compound	symmetry	case	theory	result
PtNiGe2	Pmn21	(100)-oriented surface, t_film = 7.1 Å	LDA	mean distance to the nearest neighbour 2.359 Å; distance between the film's outermost nuclei 5.573 Å; shortest distance between two atoms 2.281 Å
I-Cu2WS4	I-42m	sheet, 4 layers	r2SCAN+D3(BJ)	mean distance to the nearest neighbour 2.251 Å; height between the outermost atoms 17.77 Å; mean spacing of the layers 5.063 Å